Calculated properties

At the HSE06 level, Fe5Ir (Amm2, No. 38) shows an electronic density of states near the Fermi level (within about 0.2 eV) of 0.458 states/eV per atom and a spin polarization near the Fermi level of -38.11 %.

According to WC, ZrNb2Mn (P4/mmm, No. 123) (+4.5% strain applied along the [110] axis) has an electronic density of states near the Fermi level (within about 0.2 eV) of 0.964 states/eV per atom and a Fermi velocity averaged over the Fermi surface of 3.525 10⁵ m/s.

According to HSE06, Hf6NO (R-3, No. 148) has an electronic density of states near the Fermi level (within about 0.2 eV) of 0.289 states/eV per atom.

At the PBEsol+U level, Ca2Ti2O5 (P4/mmm) shows an electronic density of states near the Fermi level (within about 0.2 eV) of 0.155 states/eV per atom.

At the PBEsol level, Ir4Hg3Si (I4/mmm, No. 139) shows an electronic density of states near the Fermi level (within about 0.2 eV) of 0.657 states/eV per atom, a VRH shear modulus G of 38.06 GPa, an isotropic Young's modulus in the Voigt–Reuss–Hill (VRH) scheme of 107.7 GPa, a single-crystal elastic constant C11 of 239.2 GPa, a single-crystal elastic constant C12 of 193.6 GPa and a single-crystal elastic constant C13 of 197.1 GPa.

According to PBEsol, ε-Ti2N (P42/mnm) has an electronic density of states near the Fermi level (within about 0.2 eV) of 0.483 states/eV per atom, a VRH shear modulus G of 128.2 GPa, an isotropic Young's modulus in the Voigt–Reuss–Hill (VRH) scheme of 321.9 GPa, a single-crystal elastic constant C11 of 324.6 GPa, a single-crystal elastic constant C12 of 206.2 GPa and a single-crystal elastic constant C13 of 113.8 GPa.

According to PBEsol, Ca2Co2CuO5 (Amm2) (-1% biaxial strain in the (001) plane) (remark: doubtful) has an electronic density of states near the Fermi level (within about 0.2 eV) of 0.694 states/eV per atom, a spin polarization near the Fermi level of -56.82 %, an E_strained − E_unstrained of 1.311 meV/atom and an avg. in-plane stress (+ = tension) of -1.952 GPa.

At the MGGAC level, In4GaSb5 (R-3m, No. 166) shows an electronic density of states near the Fermi level (within about 0.2 eV) of 0.560 states/eV per atom.